First-principles data

DFT (PBEsol) gives an arsenic-on-scandium substitution in monoclinic wolframite ScNbO₄ (1 out of 4) a ΔE_sub of 7.02 eV.

DFT (PBEsol) predicts that C substituting for S in Cu3AsS4 in I-42m (1 in 16) has a density of states N(E) averaged over approximately EF ± 0.4 eV of 0.350 states/eV per atom.

DD-r²SCANH gives Sc3InCr2O12 in Amm2 a computed energy gap of 3.61 eV.

HISS predicts that a lead-on-tin substitution in Cd₂SnO₄ in Pbam (1 out of 4) has a computed max. energy gap near EF of 2.886 eV and a computed HOMO-LUMO gap of 2.886 eV.

HSE06 hybrid DFT predicts that the (110) surface of MgInSnBi in P4mm (14.6 Å film) has a work function of 3.95 eV.

DFT (PBEsol) gives Zn4TeS3 in P-43m a birefringence (ne − no) of 0.000.

r2SCAN meta-GGA gives a neutral Co vacancy in Nb3Mo3CoAl in R3 (32-atom cell) an average nearest-neighbor outward relaxation at the defect site of 0.018 Å and a largest atomic shift in the host crystal of 0.159 Å.

DFT (PBEsol) predicts that Zr₂Ni₄GaSb in P3̄m1 has a density of states N(E) averaged over approximately EF ± 0.4 eV of 0.559 states/eV per atom.

MACE-MPA-0 (machine-learned potential) gives a gallium-on-lead substitution (11-fold site) in Ba₃Pb₅ in Cmcm (1 out of 20) a ΔE_sub of 0.12 eV.

PBEsol+DMFT predicts that a (001)-cut slab of Fe₄Al₃ (slab thickness ca. 10 Å, Miller indices {100} in the underlying cubic lattice, Si substitution at the outermost Al positions) has a largest screened d-shell local moment in the paramagnetic phase of 1.481 Bohr magnetons and a largest instantaneous d-shell moment m_inst of 2.106 Bohr magnetons.

DFT-LDA gives Si₂CGe in Cmm2 a density of states N(E) averaged over approximately EF ± 0.4 eV of 0.062 states/eV per atom.

DFT (PBEsol) predicts that an yttrium-on-hafnium substitution in HfNb₂C₂ in C2/m (1 out of 7) has a ΔE_sub of 1.09 eV.